First-principles data

* ordered Ta0.5Nb0.5Ru3 [P4/mmm, No. 123]: HISS+SOC electronic DOS in a window of about ±0.2 eV centered on the Fermi energy 0.807 states/eV per atom
* IrPdCuGa [F-43m], at 5 GPa: HSE12s electronic DOS in a window of about ±0.2 eV centered on the Fermi energy 0.255 states/eV per atom, Fermi-surface average of v_F 7.706 10⁵ m/s
* YIr [P63/mmc, No. 194]: optB88-vdW electronic DOS in a window of about ±0.2 eV centered on the Fermi energy 0.930 states/eV per atom, Fermi-surface average of v_F 3.305 10⁵ m/s
* Ta2Hf3VC3 [P3m1, No. 156]: HSE06 electronic DOS in a window of about ±0.2 eV centered on the Fermi energy 0.546 states/eV per atom
* L12-ordered Au3Cu: PBEsol (remark: doubtful) electronic DOS in a window of about ±0.2 eV centered on the Fermi energy 0.319 states/eV per atom
* Ti2NAs [P63/mmc, No. 194], constrained to the Ti2NP lattice: PBEsol electronic DOS in a window of about ±0.2 eV centered on the Fermi energy 0.322 states/eV per atom
* Mo3Rh [Pm-3n, No. 223], constrained to the Nb3Rh lattice: PBEsol electronic DOS in a window of about ±0.2 eV centered on the Fermi energy 1.494 states/eV per atom
* Ga4N3P [P3m1]: LDA electronic DOS in a window of about ±0.2 eV centered on the Fermi energy 0.058 states/eV per atom
* WRu3 [Cmmm, No. 65], constrained to the WMo3 lattice: HSE06 electronic DOS in a window of about ±0.2 eV centered on the Fermi energy 1.222 states/eV per atom, Fermi-surface average of v_F 3.565 10⁵ m/s
* LaAuSn [P63mc], -2% biaxial strain in the (0001) plane: HSE06 (remark: doubtful: the average over energy may be far from the value at the Fermi level itself, and can even change the other way) electronic DOS in a window of about ±0.2 eV centered on the Fermi energy 0.246 states/eV per atom
* Cr3Ru [Immm, No. 71]: optPBE-vdW electronic DOS in a window of about ±0.2 eV centered on the Fermi energy 1.165 states/eV per atom, Fermi-surface average of v_F 3.169 10⁵ m/s
* Nb2B [R3m, No. 160], constrained to the Zr2B lattice: PBEsol electronic DOS in a window of about ±0.2 eV centered on the Fermi energy 0.891 states/eV per atom
* Ta2Au [I4/mcm, No. 140], constrained to the Zr2Au lattice: rev-vdW-DF2 electronic DOS in a window of about ±0.2 eV centered on the Fermi energy 1.107 states/eV per atom
* Sc3AgAl3Ge2 [P-62m, No. 189]: PBEsol electronic DOS in a window of about ±0.2 eV centered on the Fermi energy 0.554 states/eV per atom, shear modulus (VRH average) 54.88 GPa, VRH Young's modulus 138.7 GPa, c11 155.1 GPa, c12 69.82 GPa, c13 64.81 GPa
* NbCo4Al [F-43m, No. 216], ε_[001] = -1.5%, uniaxial: PBEsol electronic DOS in a window of about ±0.2 eV centered on the Fermi energy 1.226 states/eV per atom, strain-induced change in total energy 1.858 meV per atom, stress along the uniaxial loading direction (positive for tension) -3.384 GPa
* CaCu4Zn2 [I4/mmm, No. 139], constrained to the CaAg4Zn2 lattice: r2SCAN electronic DOS in a window of about ±0.2 eV centered on the Fermi energy 0.330 states/eV per atom
* Y2In2S [R-3m, No. 166], (0001) plane strained biaxially by +1%: LDA electronic DOS in a window of about ±0.2 eV centered on the Fermi energy 0.649 states/eV per atom
* WRuNi2 [I4/mmm, No. 139]: PBEsol electronic DOS in a window of about ±0.2 eV centered on the Fermi energy 1.087 states/eV per atom, Fermi-surface average of v_F 2.461 10⁵ m/s, shear modulus (VRH average) 124.5 GPa, VRH Young's modulus 326.9 GPa, c11 407.8 GPa, c12 273.1 GPa
* LaRu2Ga2B [P4/mmm]: WC electronic DOS in a window of about ±0.2 eV centered on the Fermi energy 0.283 states/eV per atom
* Mg4RhPd [P4/mmm]: r2SCAN+SOC electronic DOS in a window of about ±0.2 eV centered on the Fermi energy 0.334 states/eV per atom
* Sr2Ru2NiIrAs4 [C222, No. 21], biaxially strained by -3.6% in the (010) plane, cell otherwise fixed: r2SCAN electronic DOS in a window of about ±0.2 eV centered on the Fermi energy 0.436 states/eV per atom, strain-induced change in total energy 41.33 meV per atom, mean in-plane normal stress in the tension-positive convention -10.33 GPa
* ordered ScAl0.5Ga0.5 [Fm-3m, No. 225]: r2SCAN electronic DOS in a window of about ±0.2 eV centered on the Fermi energy 0.375 states/eV per atom, Fermi-surface average of v_F 3.286 10⁵ m/s
* YTiSi [P4/nmm, No. 129]: LDA electronic DOS in a window of about ±0.2 eV centered on the Fermi energy 1.123 states/eV per atom
* vulcanite CuTe [Pmmn], +3% biaxial strain in the (001) plane: HSE06+D3(BJ) electronic DOS in a window of about ±0.2 eV centered on the Fermi energy 0.344 states/eV per atom, Fermi-surface average of v_F 7.260 10⁵ m/s, mean in-plane normal stress in the tension-positive convention 3.082 GPa
* TaIr2Cu [I4/mmm, No. 139], (001) plane strained biaxially by -0.8%: BLYP electronic DOS in a window of about ±0.2 eV centered on the Fermi energy 0.550 states/eV per atom, Fermi-surface average of v_F 5.240 10⁵ m/s, strain-induced change in total energy 1.244 meV per atom, mean in-plane normal stress in the tension-positive convention -1.469 GPa
* SrPd2As2 [I4/mmm]: HSE06 electronic DOS in a window of about ±0.2 eV centered on the Fermi energy 0.319 states/eV per atom
* Ti4Mo [I4/m, No. 87]: mBEEF electronic DOS in a window of about ±0.2 eV centered on the Fermi energy 1.524 states/eV per atom
* HfGe [Fm-3m]: AM05 electronic DOS in a window of about ±0.2 eV centered on the Fermi energy 0.268 states/eV per atom, Fermi-surface average of v_F 4.902 10⁵ m/s
* Hf2MoCu [P4/mmm, No. 123], constrained to the Hf2MoPt lattice: TM electronic DOS in a window of about ±0.2 eV centered on the Fermi energy 0.906 states/eV per atom, Fermi-surface average of v_F 3.928 10⁵ m/s
* In3Te4 [R-3m, No. 166], ε_[1-100] = -1.5%, uniaxial: LDA electronic DOS in a window of about ±0.2 eV centered on the Fermi energy 0.238 states/eV per atom, strain-induced change in total energy 1.229 meV per atom, stress along the uniaxial loading direction (positive for tension) -0.908 GPa
* HfRh2Cu [P4/mmm, No. 123]: PBEsol+SOC electronic DOS in a window of about ±0.2 eV centered on the Fermi energy 0.901 states/eV per atom
* BaLa2Ni [R3m, No. 160]: rev-vdW-DF2 electronic DOS in a window of about ±0.2 eV centered on the Fermi energy 1.433 states/eV per atom, Fermi-surface average of v_F 1.681 10⁵ m/s